Computed values

Q: What does r²SCAN give for AgAuCo₂Cu₂Sn₂ (Pmmm) (1/1 superlattice) (remark: doubtful: the cells may be in different spin or electronic states, so their differences needn't come from the stated change)?
A: The mean separation ⟨d⟩ between gold and its 12 closest neighbors is 2.764 Å.

Task: estimate the r²SCAN result for Au₃Cu₃Pt₂ (P2/c) (2/2 superlattice).
Answer: mean separation ⟨d⟩ between gold and its 12 closest neighbors 2.786 Å and mean separation ⟨d⟩ between copper and its 12 closest neighbors 2.736 Å